With HSE06, we obtain for SrCaAg2O4 (strontium calcium silver oxide) [C2/m] a ΔE vs. P-1 order of 16.11 meV/atom.